Calculations on atomic N adsorbed on bare rutile SnO2(110) (coverage 0.78 per nm², reacted: NO (with O from the surface, on Sn)) with r2SCAN+rVV10 (remark: not checked against measurements; depends on the slab's thickness; other products may be lower) yield a ΔE_ads, reactive, from the gas phase (exothermic < 0) of -2.01 eV. Calculations on a Zn atom (bonded to 4 O at 1.91 to 2.11 Å) in amorphous InGaZnO4 of low density (5.53 g/cm³) (defect-free, quenched sample 3) with LAK on r2SCAN geometries (remark: such values missed their lab check; a learned potential made the glass; the sign means little, as η is near 1) yield a ⁶⁷Zn quadrupole coupling constant (C_Q) of 22.2 MHz. Calculations on gaseous IrClBr (name: bromochloroiridium) with ωB97M-V//ωB97X-D3(BJ) yield an anion energy change on optimisation from the neutral molecule's geometry of -0.08 eV. Calculations on a free-standing (011) slab of monoclinic (P21/c) Hf0.5Zr0.5O2 with 10 cation layers (Hf and Zr in alternate planes, bare) with r2SCAN+rVV10 (remark: not checked against measurements) yield an average cation Bader charge in cation layer 1 from the surface (averaged over both surfaces) of 2.59 e, an average cation Bader charge in cation layer 2 from the surface (averaged over both surfaces) of 2.65 e, an average cation Bader charge in cation layer 3 from the surface (averaged over both surfaces) of 2.66 e, an average cation Bader charge in cation layer 4 from the surface (averaged over both surfaces) of 2.66 e and an average cation Bader charge in cation layer 5 from the surface (averaged over both surfaces) of 2.66 e.